a single Mn adatom at an A step (with a square microfacet) of Al(111) by transition-state theory on PBEsol with r2SCAN+rVV10's prefactor (remark: the same calculation in r2SCAN+rVV10 missed its lab check on barriers; the adatom is metastable, as it's lower once it enters or rearranges the surface; the prefactor is assumed, and may be tenfold off) => single-path rate of adatom descent at the step via atomic exchange at 25 °C 1e+11 s⁻¹
a-InGaO (In:Ga = 1:2), Ga atom (bonded to 4 O; 3.13 Å from the defect) at an O vacancy holding two H (charge 0; as two H on metals; the missing O was bonded to 1 In and 2 Ga; nearest metals Ga at 2.0 Å, Ga at 2.2 Å, In at 2.3 Å, Ga at 2.8 Å and Ga at 3.5 Å) by r2SCAN meta-GGA (remark: such values missed their lab check; a learned potential made the glass) => ⁷¹Ga quadrupole coupling constant (C_Q) 25.7 MHz, quadrupolar asymmetry parameter η$_{Q}$ 0.45
p(2×2)-reconstructed Ge(100) slab (initially adsorbate-free, tilted dimers) with HF added at an areal density of 3.1 nm⁻², recoil ejection of GeF from the surface, COM kick to GeF along the outward normal, 3 Ge-Ge bonds to slab, group's Ge at depth 1.66 Å from topmost atom, A$_{cell}$ = 1.28 nm², T = 0 K by r2SCAN meta-GGA (remark: Bader's method divides the host's own bonds unreliably) => Bader effective charge of the struck germanium atom before momentum transfer 0.62 e, mean partial charge from Bader analysis on the germanium attached to it before momentum transfer 0.09 e
surface reaction ScBr$_{2}$(ads) → ScBr(ads) + Br(ads) on ScSi(010) with mixed Sc/Si termination (c < a < b) by RPBE//rev-vdW-DF2 => activation barrier relative to the adsorbed reactant 1.15 eV
zinc(II) oxide, Na$_{\mathrm{Zn}}$–Cu$_{\mathrm{Zn}}$ complex, charge 0, spin 1, about Cs symmetry, nucleus: O with 1 Cu at 1.84 Å, 2 Zn at 1.97 Å and 1 Na at 2.25 Å, 1.84 Å from the atom with the most spin by HSE06 hybrid DFT (remark: the sign means little, as η is near 1) => quadrupolar coupling constant χ of oxygen-17 -5.14 MHz, electric field gradient asymmetry parameter 0.94
the gas-phase dissociation Ru(CO)2(tBu-dad)⁻ → Ru(CO)2⁻ + tBu-dad, tBu-dad: 1,4-di-tert-butyl-1,4-diazabutadiene by ωB97M-V//ωB97X-D3(BJ) (remark: not checked against measurements) => dissociation energy (T = 0 K) 3.25 eV
amorphous In-Ga oxide (In:Ga = 1:5), O atom (bonded to 3 Ga; 2.58 Å from the defect) at an O vacancy holding two H (charge 0; as two H on metals; the missing O was bonded to 3 Ga; nearest metals Ga at 1.9 Å, Ga at 2.0 Å, Ga at 2.1 Å, Ga at 3.7 Å and Ga at 3.9 Å) by LAK on r2SCAN geometries (remark: such values missed their lab check; a learned potential made the glass; the sign means little, as η is near 1) => ¹⁷O QCC (C_Q) -3.87 MHz
zinc blende Si$_{0.5}$Ge$_{0.5}$, V$_{\mathrm{Si}}$–Sn$_{\mathrm{Ge}}$ complex, an ordered alloy, charge -1, spin 1/2, about Cs symmetry, nucleus: Si with 4 Ge at 2.39 to 2.40 Å, 7.14 Å from the atom with the most spin, mean of 2 alike by DD-PBE0 on HSE06 geometries (remark: sensitive to the k-mesh) => Voronoi spin population of the atom 0.012 electrons